First-principles data

Compound	System	Theory	Remark	Absolute value of the vacuum-level discontinuity across the film [eV]	Change in ionization potential relative to the bare film (from the bulk VBM, averaged over both surfaces) [eV]
a free-standing (211) film of 5 cation layers cut from antipolar orthorhombic (Pbca) Hf0.5Zr0.5O2	indexed on a 10.0 × 5.2 × 5.1 Å cell, Hf and Zr in alternate planes, with 3 HF taken up on each face per 90 Å² cell	r2SCAN+rVV10	not checked against measurements; sensitive to the arrangement of H	0.69	0.09